Calculated properties

TlCeC2O6 (space group C2/c, No. 15) / r2SCAN+U / electrons per atom (filled shells, Ce 4f): 1.2 / band centre from the valence band top (filled shells, Ce 4f): -0.24 eV / electrons per atom (filled shells, C 2p): 1.4 / band centre from the valence band top (filled shells, C 2p): -7.97 eV / electrons per atom (filled shells, O 2p): 4.7 / band centre from the valence band top (filled shells, O 2p): -5.08 eV